Computed values

bare W(110), reaction C4H11O3Si* + H2 → Si(nBu)(OH)3 + H* at a full inhibitor layer of butyltrihydroxysilane (bound by Si(nBu)(OH)3 → SiC4H11O3* + ½ H2; 5.4 per nm²), 1.48 nm² cell, gas at 10 Pa
functional: transition-state theory on r2SCAN+rVV10
remark: this method missed its lab check on layers' densities and losses; a higher saddle may lie on the way; may be too slow, as its settled product isn't used
base-10 logarithm of the reverse rate coefficient in s⁻¹ at 250 °C: 10.1
log10 of the reactive sticking coefficient at 250 °C: -18.3

amorphous Si3N4 surface with 4.3 NH2 nm⁻² and 4.3 NH nm⁻², reaction [C8H17O3P]H* + MoO2Cl2 → [C8H17O3P]MoO2Cl* + HCl at a full inhibitor layer of octylphosphonic acid (bound by OctPO3H2 + NH2* → PC8H18O3* + NH3; 4.3 per nm²), less one molecule per cell,, 1.16 nm² surface unit cell
functional: r2SCAN+rVV10
remark: an unconfirmed saddle; one patch of a glass that a learned potential made; the reference layer relaxed to a lower form; the slab has a lower form
interatomic distance between the reacting hydrogen and chlorine atoms at the transition state: 1.40 Å
interatomic distance between the reacting molybdenum and oxygen atoms at the transition state: 2.19 Å
interatomic distance between the reacting oxygen and hydrogen atoms at the transition state: 1.41 Å
interatomic distance between the reacting molybdenum and chlorine atoms at the transition state: 3.05 Å

Si0.5Ge0.5(100)-(2×1), with one Cl on each dimer atom, reaction Cl* + PH2(tBu) → H* + PH(tBu)Cl (PH2(tBu) = (tert-butyl)phosphine), 1.22 nm² cell, gas at 10 Pa
functional: transition-state theory on rev-vdW-DF2//r2SCAN+rVV10
remark: this method missed its lab check on sticking probabilities; a lower path may exist; a lower, reacted state exists; one random arrangement of the alloy; with estimated vibrations
log10 k_fwd (k_fwd in s⁻¹, adsorbed reactant) at 250 °C: -5.2

bare TiN(100), Mo(CO)6 adsorbed on a full inhibitor layer of benzenethiol (bound by PhSH → C6H5S* + ½ H2; 2.8 per nm²), 1.78 nm² cell, gas at 10 Pa
functional: transition-state theory on rev-vdW-DF2//r2SCAN+rVV10
remark: not checked against measurements; its electronic state is in doubt; with estimated vibrations
log10 of the equilibrium fractional coverage of the molecular (non-dissociated) precursor state at 250 °C, ignoring its reactions: -9.3